* 3R-MoSSe (R3m), sheet, 4 layers: PBE+D3(BJ) cleaving energy 0.66 J m-2
* BN (P$\bar{6}$m2), freestanding sheet, 1 ML: rev-vdW-DF2 cleaving energy 0.34 J m-2
* 1T-TiSe$_{2}$, freestanding sheet, 3 monolayers: PBE+D3(BJ) cleaving energy 0.60 J m-2
* SnSSe (P3m1), freestanding sheet, 1 ML: DFT-LDA cleaving energy 0.19 J m-2
* BiSbSe$_{3}$ (R3m), freestanding sheet, 2 monolayers: PBE+D3(BJ) cleaving energy 0.43 J m-2
* rhombohedral graphite (C), freestanding sheet, 3 monolayers: AIREBO (force field) (remark: doubtful: it includes the strain energy of another functional's geometry) cleaving energy 0.32 J m-2
* Ga$_{2}$TeSe (P3m1), freestanding sheet, 3 monolayers: PBE+D3(BJ) cleaving energy 0.32 J m-2
* WSSe (R3m), freestanding sheet, 1 ML: MACE-MPA-0+D3(BJ) (machine-learned potential) cleaving energy 0.53 J m-2
* Sn2SSe3 (Cm), sheet, 2 layers: r²SCAN+D3(BJ) cleaving energy 0.30 J m-2
* CrSiTe3 (R-3), sheet, 1 layer: PBE+D3(BJ) cleaving energy 0.43 J m-2
* ordered InTe$_{0.25}$Se$_{0.25}$S$_{0.5}$ (Cm), two-dimensional crystal, 1 layer thick: PBE+D3(BJ) cleaving energy 0.28 J m-2
* CdCl2 (R-3m), sheet, 1 layer: r²SCAN+rVV10 cleaving energy 0.20 J m-2